DFT results

According to rMS-RPBEl, platinum substituting for aluminum in Ti2AlN (P6_3/mmc) (25% Pt doping) has a DOS near E_F (about ±0.4 eV) of 0.463 states/eV per atom.